First-principles data

PBEsol on r²SCAN+rVV10 geometries predicts that a freestanding (001)-oriented monoclinic ZrO2 (P21/c) thin film with a thickness of 6 cation layers (1 Ca_Zr and 1 V_O in a bare 2×1 cell of 54 Å², dopants in the first subsurface cation layer) (remark: not checked against measurements; includes a move of the O vacancy to the surface) has a solution energy per Ca, taking up rock-salt CaO and giving off monoclinic ZrO2 of 0.327 eV per Ca and a vacuum-level offset of the doped film minus that of the undoped film (dopant-side face relative to the opposite face) of -1.07 eV.
PBEsol on r²SCAN+rVV10 geometries predicts that I41/amd TiO2 (anatase) as a freestanding (101) slab 6 cation layers thick (2×1 cell, bare, 1 Ca on Ti sites and 1 O vacancy per 39 Å² cell, dopants in the outermost cation layer) (remark: not checked against measurements) has a solution energy (taking up rock-salt CaO and giving off rutile TiO2) of 0.313 eV per Ca and a vacuum-level offset of the doped film minus that of the undoped film (dopant-side face relative to the opposite face) of -1.44 eV.